Relaxed structures from a DFT study of P on As's site at the Ga core of the 30° Shockley partial in GaAs (F-43m)

They can include metastable forms and reference structures, such as a clean host or a free molecule. Learned potentials proposed many of the starting structures, and made any amorphous part.

The defect in the dipole's cell (As287Ga288P, charge +2), relaxed in r2SCAN:
576
Lattice="21.4436 -19.6645 0.9696 20.3312 19.6645 -0.8532 0 0 16.0337" pbc="T T T"
As 12.492 9.412 -0.362
Ga 28.723 10.223 -0.289
As 17.192 6.136 -0.185
As 24.15 6.124 -0.154
Ga 19.512 6.943 -0.154
Ga 26.457 6.937 -0.206
As 19.485 9.398 -0.169
As 26.425 9.389 -0.213
Ga 14.824 10.223 -0.239
Ga 21.802 10.208 -0.164
As 14.849 12.687 -0.214
Ga 24.113 13.479 -0.158
As 21.913 2.853 -0.071
Ga 17.258 3.684 -0.118
Ga 24.219 3.671 -0.096
As 21.803 12.665 -0.13
Ga 17.182 13.489 -0.141
As 17.251 15.947 -0.051
As 24.136 15.935 -0.082
Ga 22.028 0.4 0.048
Ga 19.579 16.78 -0.029
As 12.967 -0.454 0.141
Ga 15.213 0.416 0.054
Ga 26.865 -2.858 0.241
Ga 12.987 -2.916 0.287
As 29.295 -6.935 0.403
As 31.642 -3.588 0.397
Ga 10.73 -6.304 0.468
Ga 31.622 -6.069 0.497
As 10.756 -3.895 0.474
As 8.391 -7.007 0.591
Ga 6.099 -2.898 0.714
Ga 33.995 -2.809 0.86
As 6.139 -0.424 0.855
Ga 3.901 0.447 0.963
As 41.213 -0.419 1.093
Ga 38.919 0.413 1.155
As 4.218 2.889 1.201
As 34.16 -0.367 1.262
Ga 6.58 3.692 1.264
As 6.636 6.148 1.368
Ga 34.49 3.738 1.495
As 34.529 6.182 1.537
Ga 8.981 6.933 1.557
Ga 11.326 10.255 1.618
As 11.425 2.812 1.681
As 32.191 2.988 1.679
As 13.686 6.134 1.72
Ga 29.911 6.993 1.671
As 29.892 9.433 1.692
As 9.58 -0.62 1.762
Ga 13.74 3.677 1.797
As 27.623 6.134 1.79
Ga 16.013 6.95 1.803
As 15.996 9.408 1.78
As 22.959 9.391 1.837
Ga 18.321 10.215 1.832
Ga 25.269 10.202 1.799
As 25.261 12.655 1.829
As 18.431 2.86 1.911
As 25.384 2.856 1.912
Ga 20.744 3.672 1.921
Ga 27.684 3.678 1.852
As 20.677 6.126 1.859
Ga 22.99 6.937 1.85
As 18.336 12.673 1.867
Ga 20.655 13.489 1.884
Ga 23.024 16.777 1.949
As 30.043 -0.413 1.958
Ga 25.526 0.402 2.011
As 20.708 15.947 1.97
As 16.276 -0.413 2.114
As 23.223 -0.418 2.05
Ga 11.763 0.399 2.075
Ga 18.575 0.41 2.071
As 18.725 -16.788 2.206
Ga 21.037 -15.955 2.17
As 21.045 -3.682 2.192
Ga 16.41 -2.867 2.218
Ga 23.36 -2.87 2.195
As 21.107 -13.5 2.253
Ga 16.499 -12.671 2.312
Ga 23.427 -12.681 2.261
As 16.505 -10.22 2.337
As 23.451 -10.224 2.291
Ga 18.814 -9.405 2.292
Ga 25.777 -9.412 2.334
As 18.792 -6.951 2.276
As 25.769 -6.955 2.309
Ga 21.105 -6.137 2.259
As 14.116 -3.703 2.306
As 28.054 -3.68 2.288
Ga 30.374 -2.825 2.324
Ga 14.157 -6.158 2.353
Ga 28.095 -6.136 2.381
Ga 9.556 -3.008 2.405
Ga 32.171 0.647 2.379
As 30.448 -10.256 2.484
Ga 11.877 -9.442 2.467
As 11.862 -6.998 2.494
As 32.791 -6.934 2.536
Ga 7.233 -6.2 2.61
As 7.249 -3.755 2.664
Ga 7.491 0.418 2.743
Ga 35.13 -6.149 2.753
As 35.187 -3.69 2.844
Ga 37.541 -2.891 2.929
As 2.828 -0.421 2.97
Ga 0.543 0.424 3.031
As 37.786 -0.437 3.146
Ga 35.5 0.366 3.238
As 7.793 2.831 3.256
As 35.616 2.853 3.459
Ga 10.168 3.59 3.608
As 10.161 6.075 3.594
Ga 33.383 6.985 3.561
As 12.492 9.408 3.649
Ga 31.087 3.845 3.692
As 31.053 6.259 3.681
Ga 12.49 6.933 3.699
Ga 28.737 10.222 3.716
As 14.924 2.857 3.845
As 28.844 2.858 3.845
As 17.185 6.131 3.824
Ga 26.465 6.948 3.799
As 19.486 9.398 3.839
As 26.431 9.4 3.793
Ga 14.822 10.222 3.773
Ga 21.803 10.211 3.844
As 14.843 12.686 3.803
Ga 24.128 13.489 3.849
As 21.917 2.855 3.935
Ga 17.25 3.675 3.895
Ga 24.222 3.671 3.91
As 24.158 6.126 3.852
Ga 19.508 6.94 3.855
As 21.813 12.671 3.877
Ga 17.174 13.488 3.874
As 24.18 15.95 3.923
Ga 22.064 0.403 4.045
Ga 28.918 0.378 3.983
As 17.232 15.947 3.969
Ga 19.558 16.776 3.985
As 19.768 -0.415 4.065
As 26.631 -0.422 4.061
Ga 15.055 0.412 4.088
As 22.181 -16.78 4.17
Ga 17.575 -15.963 4.226
Ga 24.511 -15.948 4.18
As 17.579 -3.688 4.219
As 24.534 -3.689 4.223
Ga 19.881 -2.868 4.187
As 12.731 -0.434 4.197
As 17.641 -13.504 4.302
As 24.584 -13.494 4.269
Ga 19.951 -12.681 4.264
Ga 26.917 -12.681 4.332
As 19.968 -10.224 4.295
Ga 22.285 -9.408 4.292
As 15.329 -6.963 4.341
As 22.268 -6.952 4.273
Ga 17.633 -6.141 4.281
Ga 24.59 -6.144 4.298
Ga 12.94 -2.883 4.299
Ga 26.853 -2.868 4.257
As 13.052 -10.243 4.438
As 26.951 -10.22 4.352
Ga 15.351 -9.413 4.352
As 29.299 -6.932 4.411
As 31.659 -3.585 4.402
Ga 29.286 -9.405 4.462
Ga 10.671 -6.142 4.485
Ga 31.629 -6.068 4.503
As 10.636 -3.662 4.497
As 8.383 -6.993 4.599
Ga 6.168 -2.899 4.716
As 6.411 -0.435 4.814
Ga 34.036 -2.847 4.854
Ga 4.086 0.421 4.935
Ga 32.254 0.645 4.865
As 41.15 -0.422 5.126
Ga 38.862 0.417 5.203
As 4.246 2.877 5.199
As 34.382 -0.433 5.277
Ga 6.595 3.681 5.257
As 6.646 6.142 5.365
Ga 34.511 3.749 5.481
As 34.537 6.189 5.548
As 32.229 2.969 5.642
Ga 8.986 6.933 5.558
Ga 11.326 10.257 5.625
As 11.383 2.789 5.713
As 13.674 6.117 5.734
Ga 29.906 7.002 5.712
As 29.891 9.439 5.713
Ga 13.721 3.653 5.815
Ga 27.674 3.683 5.832
As 27.618 6.138 5.799
Ga 16.004 6.94 5.813
As 15.992 9.401 5.789
As 22.958 9.389 5.844
Ga 18.319 10.209 5.839
Ga 25.268 10.197 5.809
As 25.255 12.649 5.842
As 18.437 2.86 5.916
As 25.377 2.855 5.922
Ga 20.748 3.672 5.928
As 20.679 6.126 5.865
Ga 22.992 6.935 5.855
As 18.339 12.668 5.873
Ga 20.658 13.488 5.888
Ga 23.031 16.783 5.943
As 30.246 -0.355 5.954
Ga 18.594 0.41 6.043
As 20.715 15.947 5.968
As 16.302 -0.418 6.061
As 23.195 -0.421 6.078
Ga 25.488 0.401 6.052
As 18.714 -16.785 6.22
Ga 21.029 -15.952 6.183
As 21.042 -3.683 6.207
Ga 16.411 -2.872 6.211
Ga 23.355 -2.872 6.208
As 21.103 -13.497 6.263
Ga 16.506 -12.666 6.319
Ga 23.423 -12.673 6.271
As 23.453 -10.217 6.3
Ga 18.815 -9.403 6.304
Ga 25.78 -9.404 6.345
As 18.79 -6.95 6.29
As 25.778 -6.945 6.317
Ga 14.162 -6.162 6.346
Ga 21.103 -6.138 6.272
As 14.119 -3.708 6.284
As 28.078 -3.659 6.292
Ga 30.404 -2.788 6.324
Ga 11.624 0.388 6.271
As 16.506 -10.216 6.35
Ga 11.878 -9.446 6.441
As 11.865 -7.004 6.435
Ga 28.107 -6.122 6.388
As 30.45 -10.256 6.491
As 32.788 -6.931 6.547
Ga 7.227 -6.213 6.628
Ga 9.523 -3.006 6.621
As 7.224 -3.772 6.71
Ga 35.126 -6.148 6.774
As 35.174 -3.688 6.88
As 2.866 -0.413 6.912
Ga 7.349 0.439 6.943
Ga 37.522 -2.88 6.951
Ga 0.575 0.425 6.993
As 37.706 -0.419 7.203
As 9.515 -0.613 7.251
Ga 35.411 0.44 7.343
As 7.756 2.858 7.285
As 35.598 2.898 7.483
Ga 10.147 3.609 7.63
As 10.153 6.087 7.605
Ga 33.375 6.99 7.57
Ga 31.091 3.722 7.68
As 31.073 6.175 7.682
Ga 12.486 6.938 7.708
As 12.492 9.412 7.657
Ga 28.723 10.222 7.728
As 28.817 2.883 7.844
As 17.192 6.136 7.831
Ga 26.457 6.936 7.811
As 19.485 9.398 7.848
As 26.425 9.388 7.803
Ga 14.824 10.222 7.783
As 14.85 12.687 7.814
Ga 29.007 0.439 7.919
As 14.946 2.855 7.852
As 21.913 2.853 7.946
Ga 17.258 3.684 7.899
Ga 24.219 3.67 7.921
As 24.15 6.124 7.863
Ga 19.512 6.942 7.863
Ga 21.802 10.208 7.852
As 21.803 12.665 7.887
Ga 17.182 13.489 7.878
Ga 24.113 13.479 7.859
As 24.136 15.935 7.934
As 26.705 -0.409 8.038
As 17.252 15.947 7.966
Ga 19.58 16.78 7.989
As 19.725 -0.413 8.084
Ga 15.213 0.416 8.07
Ga 22.029 0.4 8.066
As 22.19 -16.78 8.17
Ga 17.575 -15.957 8.243
Ga 24.52 -15.951 8.178
As 17.562 -3.683 8.229
As 24.545 -3.681 8.229
Ga 19.868 -2.866 8.197
As 12.967 -0.454 8.158
As 17.64 -13.5 8.314
As 24.588 -13.496 8.269
Ga 19.951 -12.679 8.276
Ga 26.923 -12.69 8.333
As 19.972 -10.223 8.304
Ga 22.289 -9.406 8.302
As 22.275 -6.95 8.282
Ga 17.621 -6.138 8.292
Ga 24.597 -6.137 8.305
Ga 12.987 -2.916 8.304
Ga 26.866 -2.858 8.258
As 13.03 -10.224 8.448
As 26.953 -10.226 8.359
Ga 15.339 -9.412 8.362
As 15.314 -6.959 8.353
As 29.296 -6.934 8.42
As 31.642 -3.585 8.416
Ga 29.285 -9.408 8.469
Ga 10.73 -6.305 8.485
Ga 31.623 -6.067 8.514
As 10.756 -3.895 8.49
As 8.392 -7.008 8.608
Ga 6.1 -2.898 8.73
Ga 33.998 -2.813 8.878
As 6.139 -0.424 8.871
Ga 3.902 0.448 8.98
As 41.214 -0.419 9.118
Ga 38.92 0.414 9.187
As 4.218 2.889 9.217
As 34.171 -0.374 9.31
Ga 6.581 3.693 9.28
As 6.636 6.15 9.386
Ga 34.491 3.74 9.525
As 34.529 6.183 9.558
Ga 8.982 6.935 9.574
Ga 11.327 10.258 9.635
As 11.425 2.812 9.698
As 32.193 2.982 9.7
As 13.686 6.134 9.737
Ga 29.911 6.992 9.692
As 29.892 9.432 9.71
As 9.58 -0.62 9.778
Ga 13.741 3.677 9.814
As 27.623 6.134 9.807
Ga 16.013 6.948 9.821
As 15.997 9.407 9.799
Ga 18.322 10.214 9.849
Ga 25.269 10.202 9.816
As 25.261 12.655 9.845
As 18.431 2.86 9.928
As 25.384 2.856 9.93
Ga 20.744 3.672 9.938
Ga 27.682 3.678 9.871
As 20.677 6.126 9.876
Ga 22.99 6.937 9.867
As 22.959 9.391 9.853
As 18.337 12.673 9.885
Ga 20.656 13.488 9.901
As 30.049 -0.408 9.979
Ga 25.527 0.402 10.032
As 20.709 15.946 9.987
Ga 23.025 16.777 9.966
As 16.276 -0.413 10.131
As 23.224 -0.417 10.069
Ga 11.763 0.399 10.091
Ga 18.575 0.41 10.088
As 18.727 -16.788 10.227
Ga 21.039 -15.954 10.189
As 21.045 -3.682 10.209
Ga 16.409 -2.867 10.235
Ga 23.36 -2.87 10.212
As 21.108 -13.5 10.271
Ga 16.499 -12.67 10.331
Ga 23.428 -12.68 10.278
As 23.453 -10.223 10.308
Ga 18.814 -9.404 10.31
As 18.792 -6.95 10.293
As 25.771 -6.953 10.326
Ga 21.105 -6.137 10.277
As 14.116 -3.703 10.323
As 28.057 -3.676 10.305
Ga 30.378 -2.82 10.348
As 16.505 -10.219 10.355
Ga 25.778 -9.41 10.351
Ga 14.157 -6.158 10.369
Ga 28.097 -6.132 10.398
Ga 9.556 -3.008 10.421
Ga 32.18 0.642 10.406
As 30.449 -10.253 10.502
Ga 11.877 -9.442 10.483
As 11.862 -6.999 10.511
As 32.793 -6.928 10.554
Ga 7.233 -6.2 10.627
As 7.249 -3.755 10.681
Ga 35.129 -6.138 10.779
Ga 7.492 0.419 10.759
As 35.184 -3.673 10.875
Ga 37.542 -2.891 10.946
As 2.831 -0.422 10.988
Ga 0.548 0.424 11.051
As 37.773 -0.437 11.175
Ga 35.478 0.35 11.314
As 7.794 2.832 11.273
As 35.613 2.845 11.487
Ga 10.169 3.591 11.624
As 10.162 6.076 11.611
Ga 33.38 6.988 11.58
Ga 31.09 3.837 11.714
As 31.054 6.253 11.7
Ga 12.49 6.934 11.716
As 12.492 9.409 11.666
Ga 28.737 10.223 11.733
As 17.186 6.129 11.841
Ga 26.465 6.948 11.816
As 26.431 9.4 11.81
Ga 14.822 10.223 11.791
As 14.845 12.688 11.82
As 14.925 2.857 11.862
As 28.844 2.859 11.864
Ga 17.251 3.674 11.912
Ga 24.221 3.671 11.928
As 24.158 6.126 11.869
Ga 19.508 6.94 11.872
As 19.487 9.397 11.855
Ga 21.804 10.211 11.861
As 21.814 12.67 11.894
Ga 17.176 13.489 11.891
Ga 24.128 13.488 11.866
As 24.181 15.949 11.94
Ga 28.927 0.379 12.008
As 21.917 2.856 11.952
As 17.233 15.947 11.986
Ga 19.56 16.775 12.002
As 19.767 -0.415 12.082
As 26.638 -0.42 12.08
Ga 15.055 0.412 12.105
Ga 22.063 0.403 12.062
As 22.183 -16.779 12.188
Ga 17.573 -15.967 12.247
Ga 24.513 -15.946 12.197
As 17.578 -3.687 12.235
As 24.534 -3.688 12.24
Ga 19.881 -2.868 12.204
As 12.731 -0.434 12.214
As 17.64 -13.507 12.32
As 24.586 -13.492 12.286
Ga 19.95 -12.682 12.282
Ga 26.919 -12.678 12.349
As 19.968 -10.224 12.312
Ga 22.285 -9.408 12.309
As 22.269 -6.952 12.29
Ga 17.633 -6.141 12.298
Ga 24.591 -6.143 12.315
Ga 12.94 -2.883 12.316
Ga 26.854 -2.866 12.274
As 26.955 -10.216 12.369
Ga 15.351 -9.412 12.369
As 15.329 -6.963 12.358
As 29.306 -6.922 12.427
As 31.678 -3.561 12.422
As 13.051 -10.241 12.456
Ga 29.29 -9.398 12.478
Ga 10.671 -6.141 12.502
Ga 31.638 -6.051 12.519
As 10.636 -3.661 12.514
As 8.383 -6.993 12.616
Ga 6.169 -2.899 12.732
As 6.414 -0.435 12.83
Ga 34.052 -2.769 12.883
Ga 32.303 0.619 12.888
Ga 4.089 0.421 12.951
As 41.153 -0.424 13.143
Ga 38.864 0.413 13.221
As 4.247 2.878 13.216
P 34.374 -0.418 13.281
Ga 6.596 3.682 13.274
As 6.647 6.143 13.382
Ga 34.509 3.757 13.5
As 34.536 6.194 13.565
Ga 8.987 6.935 13.575
Ga 11.327 10.26 13.641
As 11.383 2.789 13.73
As 32.236 2.955 13.659
Ga 29.906 7.002 13.728
As 29.89 9.44 13.729
Ga 13.721 3.653 13.832
Ga 27.673 3.683 13.849
As 13.674 6.117 13.75
As 27.617 6.139 13.816
Ga 16.005 6.938 13.829
As 15.994 9.399 13.804
Ga 25.268 10.198 13.826
As 18.437 2.86 13.933
As 25.377 2.856 13.939
Ga 20.748 3.672 13.945
As 20.679 6.126 13.883
Ga 22.992 6.936 13.872
As 22.958 9.389 13.861
Ga 18.32 10.209 13.856
As 25.256 12.649 13.859
As 18.34 12.667 13.889
Ga 20.659 13.487 13.905
As 30.266 -0.352 13.972
As 20.716 15.946 13.985
Ga 23.032 16.783 13.959
As 16.302 -0.418 14.078
As 23.195 -0.421 14.094
Ga 18.594 0.41 14.06
Ga 25.487 0.401 14.068
As 18.716 -16.789 14.238
Ga 21.03 -15.952 14.2
As 21.042 -3.684 14.224
Ga 16.411 -2.872 14.228
Ga 23.355 -2.872 14.224
As 21.103 -13.497 14.28
Ga 16.505 -12.665 14.337
Ga 23.423 -12.673 14.288
As 23.453 -10.217 14.317
Ga 18.815 -9.403 14.321
As 18.79 -6.95 14.307
As 25.779 -6.944 14.333
Ga 21.103 -6.138 14.289
As 14.119 -3.708 14.301
As 28.078 -3.658 14.309
Ga 30.403 -2.786 14.34
Ga 11.625 0.388 14.288
As 16.506 -10.216 14.367
Ga 25.78 -9.403 14.362
Ga 14.162 -6.161 14.363
Ga 28.108 -6.12 14.404
As 30.451 -10.254 14.507
Ga 11.877 -9.444 14.458
As 11.865 -7.002 14.452
As 32.788 -6.927 14.563
Ga 7.227 -6.212 14.645
Ga 9.523 -3.006 14.638
As 7.224 -3.771 14.727
Ga 35.123 -6.135 14.783
As 35.173 -3.67 14.892
As 2.87 -0.414 14.927
Ga 37.524 -2.877 14.968
Ga 0.579 0.425 15.007
Ga 7.35 0.439 14.96
As 37.69 -0.418 15.209
As 9.515 -0.612 15.269
Ga 35.375 0.415 15.291
As 7.756 2.858 15.302
As 35.593 2.88 15.489
Ga 10.147 3.608 15.647
As 10.153 6.087 15.621
Ga 33.373 6.994 15.586
Ga 31.093 3.721 15.692
As 31.073 6.175 15.695
Ga 12.486 6.938 15.724
Ga 29.01 0.438 15.932
As 14.946 2.855 15.869
As 28.818 2.883 15.859
As 19.725 -0.413 16.1
As 26.706 -0.409 16.052
As 22.191 -16.78 16.187
Ga 24.52 -15.95 16.194
As 17.562 -3.683 16.246
As 24.544 -3.682 16.245
Ga 19.868 -2.866 16.214
Ga 17.568 -15.965 16.257
As 17.638 -13.505 16.329
As 24.588 -13.496 16.286
Ga 19.949 -12.682 16.292
As 19.971 -10.224 16.32
Ga 22.288 -9.407 16.318
As 22.275 -6.951 16.298
Ga 17.621 -6.138 16.309
Ga 24.597 -6.138 16.321
Ga 26.923 -12.691 16.35
As 26.952 -10.227 16.375
Ga 15.339 -9.411 16.379
As 15.314 -6.958 16.37
As 13.03 -10.221 16.465
Ga 29.285 -9.409 16.485
